Q: What does transition-state theory on r²SCAN+rVV10 with PBEsol's prefactor give for a single Al adatom at an W-substituted A-type step of Al(111), with every second edge atom replaced by W (remark: this method missed its lab check on barriers; the search for paths was incomplete; the adatom is metastable, as it's lower once it enters or rearranges the surface; probably depends on the cell's size; the slab's magnetism may be an artefact; the added element's arrangement is assumed; only a scale, as the barrier is under 3 kT)?
A: The step-down rate per path via exchange with a step-edge atom at 25 °C is 3.3e+12 s⁻¹, the step-down rate per path via exchange with a step-edge atom at 100 °C is 3.3e+12 s⁻¹, the step-down rate per path via exchange with a step-edge atom at 250 °C is 3.3e+12 s⁻¹ and the step-down rate per path via exchange with a step-edge atom at 400 °C is 3.3e+12 s⁻¹.

Task: estimate the rev-vdW-DF2 result for atomic Cl adsorbed on Co/Si-terminated CoSi(100) precovered with 3.2 Me-amd per nm² (1.56 nm² cell, Me-amd: N,N'-dimethylacetamidinate) (remark: this method missed its lab check on clean surfaces; the layer rearranges into a lower form than its reference).
Answer: adsorption energy, with more negative values meaning stronger binding -3.63 eV

Q: What does HSE06 hybrid DFT give for near-interface Mg_Al in an a-Al2O3/a-InGa3Zn2O8 stack (distance to interface 1 = 0.0 Å, in a-InGa3Zn2O8, O coordination number 5) (remark: one site in one model)?
A: The net spin moment, q = +1 is 0.00 Bohr magnetons, the length of the shortest bond formed by the Mg atom, with O, charge state +1 is 1.874 angstrom and the partial charge of the magnesium atom from intrinsic atomic orbitals, charge state +1 is 1.71 e.

Q: What does LAK on r²SCAN geometries give for an O atom (bonded to 1 In and 3 Zn; 3.92 Å from the defect) at interstitial H (charge -1; as a hydroxyl; nearest metals Zn at 2.5 Å, Zn at 2.5 Å, In at 2.7 Å, In at 2.9 Å and Zn at 3.0 Å) in amorphous In-Zn-O with In:Zn = 1:2 (remark: such values missed their lab check; a learned potential made the glass; it may ionize in a larger cell; metals trap two of the electrons, and in HSE06 such forms are almost never as stable as charge +1; includes a lasting rearrangement of the glass; the sign means little, as η is near 1)?
A: The oxygen-17 quadrupolar coupling C_Q is -2.71 MHz.

Q: What does HISS give for N on O's site near the interface of amorphous Al2O3 on amorphous InGaZnO4 (5.2 Å into the amorphous Al2O3 from interface 2, at a site bonded to 3 Al) (remark: one site in one model; a nearby site is lower; a lower state of another sort isn't counted; includes a wider rearrangement of the stack; not converged with the cell's size; an unsure charge correction; the same calculation in HSE06 missed its lab check)?
A: The +5/+4 trap level above the valence band edge of amorphous InGaZnO4 is 1.73 eV and the +4/0 trap level above the valence band edge of amorphous InGaZnO4 is 2.80 eV.

Q: What does PBEsol ΔSCF on r²SCAN+rVV10 geometries give for a surface O atom (bonded to 2 Hf, and to Zn of the adsorbate; 0.7 Å below the adsorbate-free surface's top heavy atom) beside the adsorbed product of the step O-ZnEt* + H2O → O-Zn(OH)* + C2H6 (earlier: ZnEt2 binds at O-H and loses Et as C2H6) on (-111)-oriented monoclinic HfO2 after surface hydroxylation (2.3 × 10¹⁴ terminal and 2.3 × 10¹⁴ bridging OH groups/cm²) (adsorbed at an areal density of 0.76/nm²) (remark: its lab check passed, but had no case like this; the product may have lower forms)?
A: The O 1s binding energy (referenced to the vacuum level of the adsorbate-free surface, calibrated to one measured line) is 534.89 eV and the ΔBE(O 1s) vs. the substrate peak is -0.46 eV.

Q: What does r2SCAN meta-GGA give for palladium interstitial migration in TaN (space group P-62m) (remark: not checked against measurements)?
A: The migration energy along [001] is 3.16 eV, the upper bound on the migration barrier for three-dimensional diffusion is 3.34 eV, the energy cost of the true interstitial over the most stable form, where it replaces a host atom on its site is 1.34 eV and the diffusion barrier between interstitial sites, excluding paths that rest on a host atom's site is 1.82 eV.

Task: estimate the LAK on r²SCAN geometries result for an O atom (bonded to 3 In and 1 Ga; 3.03 Å from the defect) at an O vacancy holding two H (charge +2; as one H on metal and a hydroxyl; the missing O was bonded to 2 Ga and 1 Zn; nearest metals Ga at 1.8 Å, Zn at 1.9 Å, Ga at 2.8 Å, Ga at 3.2 Å and In at 3.5 Å) in amorphous phase of In-Ga-Zn-O with 10:1:1 cation stoichiometry (remark: such values missed their lab check; a learned potential made the glass).
Answer: oxygen-17 quadrupolar coupling C_Q 3.16 MHz

Task: estimate the PBEsol on HSE06 geometries result for a pair made of silicon-site vanadium and interstitial carbon in 4H-SiC (4H polytype, charge +2, spin 1/2, on the quasi-cubic site of Si, about Cs symmetry, nucleus: V with 5 C at 1.78 to 2.13 Å and 3 Si at 2.47 to 2.56 Å, part of the defect and with the most spin).
Answer: Voronoi spin population of the atom 0.290 electrons

Task: estimate the DD-PBE0 result for the O2 interstitial in amorphous Ga-Zn oxide with a cation ratio of Ga:Zn = 2:1 (remark: a learned potential made the glass; not checked against measurements, and a related check on crystals missed).
Answer: s.d. of the 0/-2 charge transition level (CTL) among sites beside voids 0.32 eV, s.d. of the 0/-1 charge transition level (CTL) among sites beside voids 0.48 eV and s.d. of the -1/-2 charge transition level (CTL) among sites beside voids 0.34 eV

Task: estimate the HISS result for interstitial H near the Al2SiO5/GaN(0001) interface (depth 2.8 Å in amorphous Al2SiO5 from interface 2 (N-polar (000-1) GaN/a-Al2SiO5), q = +1: bonded to 1 O, q = -1: bonded to 1 Al) (remark: one site in one model; one charge is only metastable; its depth differs with its charge; the same calculation in HSE06 missed its lab check).
Answer: +1/0 CTL relative to the GaN VBM 6.04 eV

Q: What does HSE06 hybrid DFT give for O_i near the SiO2/Si0.75Ge0.25(110) interface, Si0.75Ge0.25 strained to Si (1.8 Å into the Si0.75Ge0.25 from interface 1, 2 Si neighbours at charge 0, 2 Si at charge -2) (remark: one site in one model)?
A: The net spin moment, q = 0 is 0.00 Bohr magnetons, the length of the shortest bond formed by the O atom, with Si, charge state 0 is 1.605 angstrom and the partial charge of the oxygen atom from intrinsic atomic orbitals, charge state 0 is -0.92 e.

Task: estimate the dielectric-dependent range-separated hybrid r²SCAN result for Fe_Zr in free-standing monolayer 1T-ZrS2 (remark: such values missed their lab check).
Answer: ε(2-/-) − E_v 2.33 eV, E_c − ε(2-/-) 0.52 eV, ε(-1/-2) vs. vacuum -5.17 eV, ε(-/+) − E_v 0.93 eV, E_c − ε(-/+) 1.92 eV and ε(+1/-1) vs. vacuum -6.57 eV

Task: estimate the r²SCAN+rVV10 result for the reaction Al-O + H2S → Al-SH + H-O of one molecule with one Al-O bond in a-LaAlO3 (at one 1.78 Å bond picked as typical, with the attacked Al bonded to 4 O, and the leaving O to 2 Al and 2 La at angles of 95°, 100° and 135° to the bond, before the molecule comes) (remark: a learned potential made the glass).
Answer: Bader effective charge of the Al being attacked 2.47 e and q_Bader(leaving O) -1.58 e

Q: What does ωB97M-V//ωB97X-D3(BJ) give for the gas-phase ion-pair formation e⁻ + Ti(CH2tBu)Cl3 → TiCl3⁻ + CH2tBu⁺ (rearranged) + e⁻ (remark: not checked against measurements)?
A: The thermodynamic energy threshold E_thr at 0 K is 6.22 eV.

Q: What does r2SCAN meta-GGA give for beryllium diffusion by exchange with a vacancy in ScAl (space group Pm-3m) (substitutional on the Sc site, paired with V_Sc)?
A: The Bader charge on Be in the most stable configuration is 0.10 e, the local magnetic moment on Be in the most stable configuration is 0 Bohr magnetons, the relaxation volume Ω_rel of the lowest-energy state is -21.7 Å³, the d_min(Be-Al) in the lowest-energy configuration is 2.59 angstrom and the d_min(Be-Sc) in the lowest-energy configuration is 3.34 angstrom.

Q: What does HSE06 hybrid DFT give for the In_Ga-V_N complex in GaN (minimum-energy configuration at every charge state) (remark: not checked against measurements)?
A: The ε(+1/0) − E_VBM at ΔV/V = -1.5% (hydrostatic) is 3.071 eV, the ε(+1/0) − E_VBM at ΔV/V = +1.5% (hydrostatic) is 3.081 eV, the defect level E(+1/0) − E_v, (001) biaxial strain of -2% is 2.850 eV, the Fermi level above E_V at which the stable charge state changes between +1 and 0, for the lowest-energy defect orientation at -1% strain under uniaxial stress along [100] is 3.001 eV and the Fermi level above E_V at which the stable charge state changes between +1 and 0, for the lowest-energy defect orientation at +1% strain under uniaxial stress along [100] is 3.085 eV.

Task: estimate the PBE0-D3(BJ)/SMD//B3LYP-D4 result for Si-H bond cleavage in Si(SiH3)3-H (Si cluster model) by aqueous HF (4 additional explicit water molecules, 1 M etchant, direct pathway without an adduct, not the lowest path found) (remark: this method missed its lab check).
Answer: ΔG‡ at 25 °C (maximum rise in G from the reactants or any prior minimum) 97.9 kJ/mol

Q: What does r²SCAN+rVV10 give for anatase TiO2(001) following replacement of oxygen by fluorine on the bare surface, 10.9 O/nm² removed and 2 F added per O (1.28 nm^2 surface supercell) (remark: a rebuilt layer, which a real surface needn't reach; the starting surface has a lower form)?
A: The valence band edge of the top half of the slab, referenced to the vacuum level is -9.49 eV and the lowest unoccupied state in the upper half of the slab, referenced to the vacuum level is -6.72 eV.

Task: estimate the rev-vdW-DF2 result for a single tin adatom on the clean (100) surface of silicon with a p(2×2) buckled-dimer reconstruction (remark: the same calculation in r2SCAN+rVV10 missed its lab check on barriers; probably depends on the cell's size; assumes that the spin changes freely along the path).
Answer: E_a for hopping along the second-fastest diffusion direction 0.521 eV

Q: What does r2SCAN meta-GGA give for an O atom (bonded to 3 Ga; 2.36 Å from the defect) at an O vacancy holding one H (charge -1; as H on metal; the missing O was bonded to 1 In, 2 Ga and 1 Zn; nearest metals Zn at 1.6 Å, Ga at 2.0 Å, Ga at 2.1 Å, In at 2.5 Å and Ga at 2.9 Å) in amorphous phase of In-Ga-Zn-O with 2:3:1 cation stoichiometry (remark: not checked against measurements; a learned potential made the glass; it may ionize in a larger cell; metals trap two of the electrons, and in HSE06 such forms are almost never as stable as charge +1; without the cell's charged background, about 0.2 eV higher per unit of positive charge; with the core hole its sign may differ)?
A: The initial-state O 1s core-level shift (CLS) from the mean O binding energy in the defect-free film is 0.16 eV and the O 1s binding energy shift in the initial-state approximation, relative to the same atom without the defect is -0.33 eV.

Task: estimate the HSE06 (relaxed in HSE06) + transition-state theory with r²SCAN prefactors result for an O vacancy in amorphous In-Zn oxide (In:Zn = 1:1) (162-atom sample no. 3) (remark: a learned potential made the glass; not checked against measurements; corrected for the glass's own relaxation).
Answer: activation energy for defect diffusion (charge +2, 100–400 °C) 1.03 eV and base-10 logarithm of the diffusivity prefactor D_0 in cm²/s in the +2 charge state, 100–400 °C -2.7

Task: estimate the PBE0-D3(BJ)/SMD//B3LYP-D4 result for aqueous-phase rupture of the Si–O linkage by the HF2⁻ ion in a silylated oxide or low-permittivity film modeled as the cluster SiH(CH3)2-OSiH3 (3 additional explicit H₂O, etchant at 1 mol L⁻¹, associative reaction path) (remark: this method missed its lab check).
Answer: ΔG‡ at 25 °C (maximum rise in G from the reactants or any prior minimum) 84.9 kJ/mol and log10(k_Eyring/s⁻¹) per bond at 25 °C with 1 mol/L etchant -2.1

Task: estimate the r²SCAN on r²SCAN+rVV10 geometries result for an unsupported 2-cation-layer slab model of the rutile (P42/mnm) SnO2 (110) surface (clean surface) (remark: not checked against measurements).
Answer: γ_surf (mean of both faces) 1.18 J/m², energy relative to bulk rutile (P42/mnm) 793.5 meV per cation and absolute electrostatic potential energy difference between the vacuum regions on either side of the slab 0.00 eV

Task: estimate the r²SCAN+rVV10 result for the reaction NH3(g) → N(surface) + 3/2 H2(g) on Ir(100) slab, initially bare, with N surface coverage of 3.4 atoms per square nanometre (1.18 nm^2 surface supercell) (remark: this method missed its lab check; a rebuilt layer, which a real surface needn't reach).
Answer: integral reaction energy at this coverage, averaged from zero coverage 0.61 eV

Q: What does r²SCAN on r²SCAN+rVV10 geometries give for a Cl atom (in AlCl2; bonded to Al, and to Cu of the surface) of the adsorbed product of the step AlCl3 → AlCl2* + Cl* on clean Cu(111) (adsorbed at an areal density of 1.14/nm²) (remark: the product may have lower forms)?
A: The ground-state q_Bader(Cl) is -0.76 e, the Bader charge on core-ionised Cl, counting the hole's positive charge is -0.08 e and the adsorbate's uptake of Bader electrons in response to core ionisation (overstates the charge transfer) is 0.60.

Q: What does rev-vdW-DF2//r²SCAN+rVV10 give for the reaction TiCl4 → TiCl3* + Cl* (dissociative adsorption) on clean Nb(110) (periodic surface cell, 1.23 nm²) (remark: not checked against measurements; a more strongly bound state lies off this path)?
A: The adsorption energy of the reactant before it reacts (negative values mean binding) is -3.77 eV.

Task: estimate the transition-state theory with Eckart tunneling on ωB97M-V//ωB97X-D3(BJ) result for the gas-phase abstraction Ru(cod)(CO)3 + O → Ru(cyclo[CH2CH2CHCHCH2CHCHCH])(CO)3 + OH (cod: 1,5-cyclooctadiene) (remark: not checked against measurements; in ωB97M-V at 300 °C it's limited by collisions, so only an upper bound; overstated, as the saddle lies below the reactants; the pair may be trapped as a complex).
Answer: log10 of the fraction of collisions leading to reaction at 100 °C (high-pressure limit) 0.0, log10 of the fraction of collisions leading to reaction at 200 °C (high-pressure limit) 0.0, log10 of the fraction of collisions leading to reaction at 300 °C (high-pressure limit) 0.0 and log10 of the fraction of collisions leading to reaction at 400 °C (high-pressure limit) 0.0

Q: What does transition-state theory on r²SCAN+rVV10 give for one H2O molecule in a-GeSe (in the limiting constriction of one cell, whose centre lies 1.98 Å from the nearest atom of the undistorted network, shortest contact 2.06 Å for H···Se) (remark: not checked against measurements; a learned potential made the glass; a lower path may be missing; uncertain by an order of magnitude or more; a real film may be far more permeable)?
A: The log10 permeability coefficient (mol m⁻¹ s⁻¹ Pa⁻¹) for that cell at 200 °C, dilute gas is -22.5 and the log10 permeability coefficient (mol m⁻¹ s⁻¹ Pa⁻¹) for that cell at 400 °C, dilute gas is -20.4.

Q: What does r2SCAN meta-GGA give for interstitial H in amorphous In-Si-O with an In/Si atomic ratio of 5/1 (average over sites) (remark: a learned potential made the glass; not checked against measurements; the RPA puts such levels lower in energy; some of its traps are shallow in r2SCAN, and may ionise in a larger cell)?
A: The E_c − ε(-/+) is -0.88 eV and the depth of the ε(+1/-1) transition level below the CBM, after any downhill hop at each charge is -0.96 eV.

Q: What does HSE06+D3(BJ) give for an O dangling bond (backed by one Al) with added H near the interface of amorphous Al2O3 on monolayer WSe2 (a-Al2O3 side of interface 2, d = 1.0 Å) (remark: one site in one model; a nearby site is lower; a lower state of another sort isn't counted; includes a wider rearrangement of the stack; the defect moves or rebonds away from this site; a lower structure may be missing; not checked against measurements)?
A: The passivation reaction energy (exothermic negative), exchanging atoms with H2 gas molecules, Fermi level at mid-gap of monolayer WSe2 is -1.72 eV.

Q: What does harmonic transition-state theory on rev-vdW-DF2 give for the reaction Cu(hfac)(cod)* → Cu(cyclo[CCH2CH2CHCHCH2CH2CH])(hfac)* + H* on Al-terminated θ-CuAl2(001) (cod: 1,5-cyclooctadiene, hfac: hexafluoroacetylacetonate) (remark: this method missed its lab check on barriers; a lower path, on which other bonds change too, may exist; it probably has a faster way to split)?
A: The log10 γ at 300 °C, γ = reaction probability per gas-surface collision is 0.0.